## SiHCl2 adsorbed on Mo(321)
rev-vdW-DF2 results
shortest bond from adsorbate Cl to surface Mo: 2.58 Å
shortest bond from adsorbate Si to surface Mo: 2.45 Å
shortest bond from adsorbate H to surface Mo: 1.89 Å
longest Cl-Si bond length within the adsorbate: 2.27 Å
Si-H bond length within the adsorbate: 1.67 Å

## adsorbed atomic chlorine on the pristine β-Mo2N(001) surface, adsorbate density 0.69 nm^-2
rev-vdW-DF2 results
remark: the surface is metastable, as it has a lower form; a bond of the surface opens
shortest bond from adsorbate Cl to surface Mo: 2.55 Å